Crystal	Symmetry	Theory	Formation energy [eV atom⁻¹]
In₂TiF₈ (indium titanium fluoride)	C2/m	r²SCAN+U+rVV10	-2.92